DFT results

formula & space group & functional & result \\
\hline
Zr$_3$TiN & Pm$\bar{3}$m & DFT-LDA & DOS within ~0.2 eV of E$_F$ 0.943 states/eV per atom \\
RhPd3Zn4 & P4/mmm & r2SCAN meta-GGA & B$_0$ 171 GPa \\